Simulation summary

NbW3Se8 (P-6m2), biaxially strained by +3% in the (0001) plane, cell otherwise fixed
functional: LAK
density of states within about 0.4 eV of the Fermi level: 0.216 states/eV per atom

ZrTi2N3 (C2/m), -1.2% isotropic strain within the (010) plane
functional: DFT (r2SCAN)
volume: 10.3 Å³ per atom